formula; space group; case; theory; ionization energy [eV]
YWN3(001) surface; #63; 6.0 Å slab; r2SCAN+rVV10+SOC; 6.5